DFT results

## AlSiY, (110)-oriented film, ~7 Å thick, indexed on the ordered crystal's axes
r2SCAN results
E_vac − EF: 3.93 eV

## hexagonal Al3In2PdY3 in P-62m, (10-10) surface, 12.3-Å-thick slab
LDA results
E_vac − EF: 3.25 eV

## SrCuNiP2 in I-4m2, (100) surface, 6.0 Å film
rMS-RPBEl results
E_vac − EF: 3.35 eV

## tetragonal AuMoTi2 in P4/mmm, (110) surface, 11.3-Å-thick slab
r²SCAN+SOC results
E_vac − EF: 4.33 eV